SnBaO₃ in C2/c, #15, (101̄) facet
functional: band alignment (HSE06, as a correction to r2SCAN)
remark: about 1.1 eV less on a face of like energy
barrier for holes from GaN by HSE06: 1.18 eV